Computed values

At the PBEsol level, a neutral S vacancy in KBiSSe [R3m] (28-atom cell, from the pure elements) shows a defect formation energy of 2.23 eV.
According to PET-OMat-S+D3(BJ) (machine-learned potential), a neutral vacancy on the Se sublattice in ordered WS1.5Se0.5 [#44] (24-atom cell, chemical potentials of the pure elements) has a defect formation energy of 3.10 eV.
According to HSE06, a neutral Nb antisite on the Ru site in Ru2NbZr [#123] (32-atom cell, chemical potentials of the pure elements) (remark: doubtful: it includes the strain energy of another functional's geometry) has a defect formation energy of -0.15 eV.
According to optB88-vdW, the neutral Mg self-interstitial in Mg4As3 [#220] (56-atom simulation cell, Mg-rich chemical potentials) (remark: doubtful: it includes the strain energy of another functional's geometry) has a defect formation energy of 0.62 eV.
According to optB88-vdW, a neutral Mg antisite on the Ca site (next to 3 Ag, 6 Ca and 5 Mg) in AgMg2Ca3 [#12] (36-atom cell, chemical potentials of the pure elements) (remark: doubtful: it includes the strain energy of another functional's geometry) has a defect formation energy of 0.40 eV.
According to r²SCAN+SOC, a neutral vacancy on the Si sublattice (site 2 of 4) in Ge5Si4C [#44] (50-atom cell, chemical potentials of the pure elements) (remark: doubtful: it includes the strain energy of another functional's geometry) has a defect formation energy of 2.73 eV.
At the PET-OMAD-S (machine-learned potential) level, a neutral Al antisite on the Zn site in Al2ZnCu4Ti [#123] (32-atom cell, chemical potentials of the pure elements) shows a defect formation energy of -0.33 eV.
At the HSE06 level, a neutral Cu interstitial in Rb2As3 [Fmmm] (30-atom cell, Rb-rich) (remark: doubtful: it includes the strain energy of another functional's geometry) shows a defect formation energy of 1.41 eV.
At the r2SCAN level, a neutral vacancy on the Al sublattice (site 3 of 4) in Al9CuMo2 [#149] (36-atom cell, chemical potentials of the pure elements) shows a defect formation energy of 2.09 eV.
According to PET-OMAD-S (machine-learned potential), the neutral N self-interstitial in La2NTe [#66] (32-atom cell, chemical potentials of the pure elements) has a defect formation energy of -1.56 eV.
At the PBEsol level, a neutral vacancy on the Ta sublattice (site 2 of 2) in VTa4N5 [#187] (40-atom cell, chemical potentials of the pure elements) shows a defect formation energy of 3.91 eV.
According to BEEF-vdW, the neutral Zr self-interstitial in ordered Zr0.2Ti0.8S2 [#164] (45-atom cell, chemical potentials of the pure elements) (remark: doubtful: it includes the strain energy of another functional's geometry) has a defect formation energy of -2.61 eV.
According to r²SCAN+SOC, a neutral Pt vacancy in Nb3Mo3PtAl [R3] (32-atom cell, from the pure elements) (remark: doubtful: it includes the strain energy of another functional's geometry) has a defect formation energy of 4.39 eV.
At the PBEsol level, the neutral Ag self-interstitial in AgAu4 [#139] (25-atom simulation cell, Ag-rich chemical potentials) shows a defect formation energy of 3.95 eV.
According to r²SCAN+SOC, a neutral vacancy on the Pt sublattice (site 4 of 5) in Pt14MoNb [#123] (32-atom cell, chemical potentials of the pure elements) (remark: doubtful: it includes the strain energy of another functional's geometry) has a defect formation energy of 1.20 eV.
According to MACE-MPA-0 (machine-learned potential), a neutral O interstitial defect in Ga3RuTb [#221] (30-atom cell, chemical potentials of the pure elements) has a defect formation energy of -2.83 eV.